Sc$_3$GaO (space group P6$_3$/mmc) by r2SCAN+D3(BJ) (remark: doubtful: the average over energy may be far from the value at the Fermi level itself, and can even change the other way) => mean density of states in a window of roughly ±0.2 eV centred on E$_F$ 0.980 states/eV per atom
MnFe$_2$Si$_3$ (space group Cmmm), on the lattice of MnFe2Ge3 by HSE03 => mean density of states in a window of roughly ±0.2 eV centred on E$_F$ 0.352 states/eV per atom, spin polarization ratio near the Fermi energy 1.76 %, largest on-site spin moment 3.691 μ_B
Ru$_4$Zn$_2$GaGe (space group P4/mmm) by vdW-DF3-opt1 => mean density of states in a window of roughly ±0.2 eV centred on E$_F$ 1.087 states/eV per atom
YHfNb2Ge2 (space group P4mm) by SCAN => mean density of states in a window of roughly ±0.2 eV centred on E$_F$ 0.678 states/eV per atom